{"compound": "surface-bound SiF on the (100) facet of rhodium", "system": "1.16 nm² surface supercell", "method": "r2SCAN+rVV10//rev-vdW-DF2", "average formation energy ΔE_form per adsorbed species at 13.8 adsorbates/nm², with gaseous HF, SiH₄ and H₂ as references [eV]": -3.39}
{"compound": "an adlayer of atomic Cu on Al/Cu-terminated θ-CuAl2(101)", "system": "1.41 nm² cell", "method": "RPBE//rev-vdW-DF2", "remark": "not checked against measurements; the surface itself rearranges; at best metastable in rev-vdW-DF2; lies above a mixture of thinner and denser layers in rev-vdW-DF2; may be far too high, as forms that rebuild the surface were set aside", "ΔEf per adsorbate at 14.9 nm^-2 vs. Cu(s), mean [eV]": 0.12, "ΔEf per adsorbate at 21.3 nm^-2 vs. Cu(s), mean [eV]": 0.04}